According to r2SCAN+U, K5Ni2F12 (P4/m, no. 83) has an enthalpy of formation of -2.53 eV atom⁻¹.

According to DFT-PBE, CdGeO3 (C2/c, no. 15) has an enthalpy of formation of -1.43 eV atom⁻¹.

At the DFT-r2SCAN level, CsCr3O8 (P-3m1, no. 164) shows an enthalpy of formation of -2.07 eV atom⁻¹.

According to DFT-PBE, Gd6BSb2 (P-62m, no. 189) has an enthalpy of formation of -0.60 eV atom⁻¹.

According to DFT-r2SCAN, Ti3VNi3 (P-6m2, no. 187) has an enthalpy of formation of -0.27 eV atom⁻¹.

At the DFT-r2SCAN level, LuMg3 (Fm-3m) shows an enthalpy of formation of -0.03 eV atom⁻¹.

According to r2SCAN+rVV10, K3InBr4 (I4/mmm, no. 139) has an enthalpy of formation of -1.65 eV atom⁻¹.

According to HSEsol, ThSbSe (P4/nmm, no. 129) has an enthalpy of formation of -1.47 eV atom⁻¹.

At the r2SCAN+rVV10 level, FeBr3 (P6_3/mcm, no. 193) shows an enthalpy of formation of -0.64 eV atom⁻¹. Experiment gives FeBr3 (R-3) a formation enthalpy of -268.2 kJ/mol (298 K).

At the DFT-r2SCAN level, KBiF6 (R-3, no. 148) shows an enthalpy of formation of -2.37 eV atom⁻¹.

According to DFT-r2SCAN, NiPt2In6 (I4/mmm, no. 139) has an enthalpy of formation of -0.46 eV atom⁻¹.

According to DFT-r2SCAN, MnVO3 (Cc, no. 9) has an enthalpy of formation of -2.36 eV atom⁻¹.

According to DFT-PBE, Na5SiAs3 (C2/m, no. 12) (spin-restricted) has an enthalpy of formation of -0.39 eV atom⁻¹.

According to DFT-PBE, Sc2Cu (I4/mmm, no. 139) has an enthalpy of formation of -0.15 eV atom⁻¹.

At the DFT-r2SCAN level, AuInS2 (P6_3/mmc, no. 194) shows an enthalpy of formation of -0.53 eV atom⁻¹.

According to DFT-PBE, Pb2Cu2F15 (P-1, no. 2) has an enthalpy of formation of -1.47 eV atom⁻¹.

At the DFT-PBE level, Cs3NaTe (Cmc2_1, no. 36) shows an enthalpy of formation of -0.54 eV atom⁻¹.

According to DFT-r2SCAN, Fr2GeH6 (P6_3mc, no. 186) has an enthalpy of formation of -0.11 eV atom⁻¹.

At the r2SCAN+rVV10 level, LiBeSb (P6_3mc, no. 186) shows an enthalpy of formation of -0.33 eV atom⁻¹.

According to DFT-PBE, Gd2Cl3 (C2/m, no. 12) has an enthalpy of formation of -1.89 eV atom⁻¹.

According to r2SCAN+rVV10, Re3S4Br (P-1, no. 2) has an enthalpy of formation of -0.63 eV atom⁻¹.

At the DFT-r2SCAN level, Na3PSe2S2 (P2_12_12, no. 18) shows an enthalpy of formation of -0.98 eV atom⁻¹.

According to r2SCAN+rVV10, Ho3SbS6 (R3, no. 146) has an enthalpy of formation of -1.84 eV atom⁻¹.

At the DFT-PBE level, CsKSnTe3 (Cmcm, no. 63) shows an enthalpy of formation of -0.69 eV atom⁻¹.